{"formula": "BeCd4Te5 (beryllium cadmium telluride)", "sg": "I-4, no. 82", "xc": "DFT (r2SCAN)", "formation energy from the elements [eV atom⁻¹]": -0.53}